Relaxed structures from a DFT study of an uncharged 180° domain wall in an SnS-type monolayer of Pb2SeTe (Pb and Se above, Pb and Te below)

They can include metastable forms, forms that only their symmetry keeps from distorting, and reference structures, such as a clean host or a free molecule. Many lattices were held, and may come from another functional.

A free-standing sheet (12 Pb, 6 Se and 6 Te atoms), relaxed in r2SCAN+rVV10:
24
Lattice="4.5574 0 0 0 26.9186 0 0 0 18" pbc="T T F"
Te 0.193 0 7.462
Te 0.209 4.487 7.486
Te 0.209 8.972 7.486
Te 0.193 13.459 7.462
Te 0.176 17.946 7.486
Te 0.176 22.432 7.486
Pb 2.487 2.243 7.723
Pb 2.502 6.73 7.731
Pb 2.487 11.216 7.723
Pb 2.456 15.703 7.723
Pb 2.441 20.189 7.731
Pb 2.456 24.675 7.723
Pb 0.193 0 10.453
Se 2.458 2.231 10.519
Pb 0.372 4.481 10.475
Se 2.447 6.73 10.528
Pb 0.372 8.979 10.475
Se 2.458 11.229 10.519
Pb 0.193 13.459 10.453
Se 2.485 15.69 10.519
Pb 0.013 17.94 10.475
Se 2.496 20.189 10.528
Pb 0.013 22.438 10.475
Se 2.485 24.688 10.519

A free-standing sheet (12 Pb, 6 Se and 6 Te atoms), relaxed in r2SCAN+rVV10:
24
Lattice="4.5574 0 0 0 26.9186 0 0 0 18" pbc="T T F"
Te 0.131 0 7.484
Te 0.131 4.486 7.484
Te 0.131 8.973 7.484
Te 0.131 13.459 7.484
Te 0.131 17.946 7.484
Te 0.131 22.432 7.484
Pb 2.46 2.243 7.716
Pb 2.46 6.73 7.716
Pb 2.46 11.216 7.716
Pb 2.46 15.703 7.716
Pb 2.46 20.189 7.716
Pb 2.46 24.675 7.716
Pb 0.371 0 10.477
Se 2.367 2.243 10.516
Pb 0.371 4.486 10.477
Se 2.367 6.73 10.516
Pb 0.371 8.973 10.477
Se 2.367 11.216 10.516
Pb 0.371 13.459 10.477
Se 2.367 15.703 10.516
Pb 0.371 17.946 10.477
Se 2.367 20.189 10.516
Pb 0.371 22.432 10.477
Se 2.367 24.675 10.516

A free-standing sheet (12 Pb, 6 Se and 6 Te atoms), relaxed in r2SCAN+rVV10:
24
Lattice="4.5574 0 0 0 26.9186 0 0 0 18" pbc="T T F"
Te 0.183 0 7.472
Te 0.203 4.487 7.472
Te 0.211 8.973 7.49
Te 0.203 13.459 7.472
Te 0.183 17.946 7.472
Te 0.174 22.432 7.49
Pb 2.472 2.243 7.721
Pb 2.5 6.73 7.727
Pb 2.5 11.216 7.727
Pb 2.472 15.703 7.721
Pb 2.443 20.189 7.727
Pb 2.443 24.676 7.727
Pb 0.084 0.005 10.462
Se 2.472 2.243 10.517
Pb 0.301 4.481 10.462
Se 2.448 6.719 10.524
Pb 0.399 8.973 10.48
Se 2.448 11.227 10.524
Pb 0.301 13.465 10.462
Se 2.472 15.703 10.517
Pb 0.084 17.94 10.462
Se 2.495 20.178 10.524
Pb 4.544 22.432 10.48
Se 2.495 24.687 10.524

A free-standing sheet (20 Pb, 10 Se and 10 Te atoms), relaxed in r2SCAN+rVV10:
40
Lattice="4.5574 0 0 0 44.8644 0 0 0 18" pbc="T T F"
Te 0.193 0 7.439
Te 0.193 22.432 7.439
Te 0.211 4.488 7.478
Te 0.22 8.973 7.503
Te 0.22 13.459 7.503
Te 0.211 17.944 7.478
Te 0.174 26.92 7.478
Te 0.166 31.405 7.503
Te 0.166 35.891 7.503
Te 0.174 40.376 7.478
Pb 2.493 2.242 7.708
Pb 2.521 6.728 7.728
Pb 2.531 11.216 7.736
Pb 2.521 15.704 7.728
Pb 2.493 20.19 7.708
Pb 2.45 24.674 7.708
Pb 2.422 29.161 7.728
Pb 2.412 33.648 7.736
Pb 2.422 38.136 7.728
Pb 2.45 42.622 7.708
Pb 0.193 0 10.433
Pb 0.193 22.432 10.433
Se 2.459 2.222 10.504
Pb 0.394 4.471 10.469
Se 2.449 6.711 10.527
Pb 0.449 8.966 10.493
Se 2.451 11.216 10.536
Pb 0.449 13.466 10.493
Se 2.449 15.721 10.527
Pb 0.394 17.961 10.469
Se 2.459 20.21 10.504
Se 2.484 24.654 10.504
Pb 4.549 26.904 10.469
Se 2.494 29.143 10.527
Pb 4.494 31.399 10.493
Se 2.492 33.648 10.536
Pb 4.494 35.898 10.493
Se 2.494 38.154 10.527
Pb 4.549 40.393 10.469
Se 2.484 42.643 10.504

A free-standing sheet (20 Pb, 10 Se and 10 Te atoms), relaxed in r2SCAN+rVV10:
40
Lattice="4.5574 0 0 0 44.8644 0 0 0 18" pbc="T T F"
Te 0.131 0 7.483
Te 0.131 4.486 7.483
Te 0.131 8.973 7.483
Te 0.131 13.459 7.483
Te 0.131 17.946 7.483
Te 0.131 22.432 7.483
Te 0.131 26.919 7.483
Te 0.131 31.405 7.483
Te 0.131 35.892 7.483
Te 0.131 40.378 7.483
Pb 2.461 2.243 7.717
Pb 2.461 6.73 7.717
Pb 2.461 11.216 7.717
Pb 2.461 15.703 7.717
Pb 2.461 20.189 7.717
Pb 2.461 24.675 7.717
Pb 2.461 29.162 7.717
Pb 2.461 33.648 7.717
Pb 2.461 38.135 7.717
Pb 2.461 42.621 7.717
Pb 0.371 0 10.476
Se 2.367 2.243 10.517
Pb 0.371 4.486 10.476
Se 2.367 6.73 10.517
Pb 0.371 8.973 10.476
Se 2.367 11.216 10.517
Pb 0.371 13.459 10.476
Se 2.367 15.703 10.517
Pb 0.371 17.946 10.476
Se 2.367 20.189 10.517
Pb 0.371 22.432 10.476
Se 2.367 24.675 10.517
Pb 0.371 26.919 10.476
Se 2.367 29.162 10.517
Pb 0.371 31.405 10.476
Se 2.367 33.648 10.517
Pb 0.371 35.892 10.476
Se 2.367 38.135 10.517
Pb 0.371 40.378 10.476
Se 2.367 42.621 10.517

A free-standing sheet (20 Pb, 10 Se and 10 Te atoms), relaxed in r2SCAN+rVV10:
40
Lattice="4.5574 0 0 0 44.8644 0 0 0 18" pbc="T T F"
Te 0.182 -0.002 7.449
Te 0.204 4.488 7.449
Te 0.204 22.431 7.449
Te 0.182 26.92 7.449
Te 0.218 8.974 7.496
Te 0.221 13.459 7.509
Te 0.218 17.944 7.496
Te 0.168 31.407 7.496
Te 0.164 35.892 7.509
Te 0.168 40.376 7.496
Pb 2.472 2.243 7.7
Pb 2.509 6.73 7.717
Pb 2.53 11.216 7.738
Pb 2.53 15.703 7.738
Pb 2.509 20.189 7.717
Pb 2.472 24.675 7.7
Pb 2.434 29.162 7.717
Pb 2.413 33.648 7.738
Pb 2.413 38.135 7.738
Pb 2.434 42.621 7.717
Pb 0.074 0.012 10.441
Pb 0.312 4.475 10.441
Pb 0.312 22.444 10.441
Pb 0.074 26.907 10.441
Se 2.472 2.243 10.495
Se 2.451 6.703 10.514
Pb 0.436 8.959 10.487
Se 2.452 11.207 10.538
Pb 0.454 13.459 10.499
Se 2.452 15.712 10.538
Pb 0.436 17.959 10.487
Se 2.451 20.215 10.514
Se 2.472 24.675 10.495
Se 2.492 29.136 10.514
Pb 4.507 31.392 10.487
Se 2.491 33.639 10.538
Pb 4.489 35.892 10.499
Se 2.491 38.144 10.538
Pb 4.507 40.391 10.487
Se 2.492 42.647 10.514

A free-standing sheet (2 Pb, 1 Se and 1 Te atoms), relaxed in PBEsol:
4
Lattice="4.4623 0 0 0 4.4493 0 0 0 18" pbc="T T F"
Te 0.171 0.009 7.46
Pb 2.415 2.227 7.786
Pb 0.247 4.42 10.452
Se 2.385 2.242 10.582

A free-standing sheet (12 Pb, 6 Se and 6 Te atoms), relaxed in PBEsol:
24
Lattice="4.4623 0 0 0 26.6958 0 0 0 18" pbc="T T F"
Te 0.163 0 7.441
Te 0.163 4.449 7.441
Te 0.163 8.899 7.441
Te 0.163 13.348 7.441
Te 0.163 17.797 7.441
Te 0.163 22.246 7.441
Pb 2.412 2.225 7.764
Pb 2.412 6.674 7.764
Pb 2.412 11.123 7.764
Pb 2.412 15.573 7.764
Pb 2.412 20.022 7.764
Pb 2.412 24.471 7.764
Pb 0.27 0 10.433
Pb 0.27 4.449 10.433
Pb 0.27 8.899 10.433
Pb 0.27 13.348 10.433
Pb 0.27 17.797 10.433
Pb 0.27 22.246 10.433
Se 2.372 2.225 10.559
Se 2.372 6.674 10.559
Se 2.372 11.123 10.559
Se 2.372 15.573 10.559
Se 2.372 20.022 10.559
Se 2.372 24.471 10.559

A free-standing sheet (12 Pb, 6 Se and 6 Te atoms), relaxed in PBEsol:
24
Lattice="4.4623 0 0 0 26.6958 0 0 0 18" pbc="T T F"
Te 0.189 0 7.439
Te 0.189 4.449 7.439
Te 0.189 8.899 7.438
Te 0.189 13.348 7.439
Te 0.189 17.797 7.439
Te 0.189 22.246 7.438
Pb 2.42 2.225 7.767
Pb 2.421 6.674 7.766
Pb 2.421 11.123 7.766
Pb 2.42 15.573 7.767
Pb 2.419 20.022 7.766
Pb 2.419 24.471 7.766
Pb 0.189 0 10.431
Pb 0.189 4.45 10.431
Pb 0.189 8.899 10.43
Pb 0.189 13.348 10.431
Pb 0.189 17.797 10.431
Pb 0.189 22.246 10.43
Se 2.42 2.225 10.561
Se 2.419 6.674 10.56
Se 2.419 11.123 10.56
Se 2.42 15.573 10.561
Se 2.42 20.022 10.56
Se 2.42 24.471 10.56

A free-standing sheet (20 Pb, 10 Se and 10 Te atoms), relaxed in PBEsol:
40
Lattice="4.4623 0 0 0 44.493 0 0 0 18" pbc="T T F"
Te 0.163 0 7.441
Te 0.163 4.449 7.441
Te 0.163 8.899 7.441
Te 0.163 13.348 7.441
Te 0.163 17.797 7.441
Te 0.163 22.246 7.441
Te 0.163 26.696 7.441
Te 0.163 31.145 7.441
Te 0.163 35.594 7.441
Te 0.163 40.044 7.441
Pb 2.412 2.225 7.764
Pb 2.412 6.674 7.764
Pb 2.412 11.123 7.764
Pb 2.412 15.573 7.764
Pb 2.412 20.022 7.764
Pb 2.412 24.471 7.764
Pb 2.412 28.92 7.764
Pb 2.412 33.37 7.764
Pb 2.412 37.819 7.764
Pb 2.412 42.268 7.764
Pb 0.27 0 10.433
Pb 0.27 4.449 10.433
Pb 0.27 8.899 10.433
Pb 0.27 13.348 10.433
Pb 0.27 17.797 10.433
Pb 0.27 22.246 10.433
Pb 0.27 26.696 10.433
Pb 0.27 31.145 10.433
Pb 0.27 35.594 10.433
Pb 0.27 40.044 10.433
Se 2.372 2.225 10.559
Se 2.372 6.674 10.559
Se 2.372 11.123 10.559
Se 2.372 15.573 10.559
Se 2.372 20.022 10.559
Se 2.372 24.471 10.559
Se 2.372 28.92 10.559
Se 2.372 33.37 10.559
Se 2.372 37.819 10.559
Se 2.372 42.268 10.559

A free-standing sheet (20 Pb, 10 Se and 10 Te atoms), relaxed in PBEsol:
40
Lattice="4.4623 0 0 0 44.493 0 0 0 18" pbc="T T F"
Te 0.189 0 7.438
Te 0.189 4.449 7.438
Te 0.189 8.899 7.439
Te 0.19 13.348 7.438
Te 0.189 17.797 7.439
Te 0.189 22.246 7.438
Te 0.189 26.696 7.438
Te 0.188 31.145 7.439
Te 0.188 35.594 7.438
Te 0.188 40.044 7.439
Pb 2.42 2.225 7.768
Pb 2.42 6.674 7.767
Pb 2.421 11.123 7.766
Pb 2.421 15.573 7.766
Pb 2.42 20.022 7.767
Pb 2.42 24.471 7.768
Pb 2.42 28.92 7.767
Pb 2.419 33.37 7.766
Pb 2.419 37.819 7.766
Pb 2.42 42.268 7.767
Pb 0.188 0 10.43
Pb 0.19 4.449 10.43
Pb 0.187 8.899 10.43
Pb 0.195 13.348 10.43
Pb 0.187 17.797 10.43
Pb 0.19 22.247 10.43
Pb 0.188 26.696 10.43
Pb 0.19 31.145 10.43
Pb 0.182 35.594 10.43
Pb 0.19 40.044 10.43
Se 2.42 2.225 10.562
Se 2.422 6.674 10.561
Se 2.421 11.123 10.56
Se 2.421 15.572 10.56
Se 2.422 20.022 10.561
Se 2.42 24.471 10.562
Se 2.418 28.92 10.561
Se 2.419 33.37 10.56
Se 2.419 37.819 10.56
Se 2.418 42.268 10.561

A free-standing sheet (2 Pb, 1 Se and 1 Te atoms), relaxed in LDA with the lattice free:
4
Lattice="4.4113 0 0 0 4.4089 0 0 0 18" pbc="T T F"
Te 0.176 0 7.404
Pb 2.39 2.204 7.72
Pb 0.217 0 10.38
Se 2.375 2.204 10.496

A free-standing sheet (2 Pb, 1 Se and 1 Te atoms), relaxed in LDA:
4
Lattice="4.4113 0 0 0 4.4089 0 0 0 18" pbc="T T F"
Te 0.187 0 7.454
Pb 2.392 2.204 7.769
Pb 0.187 0 10.429
Se 2.392 2.204 10.546
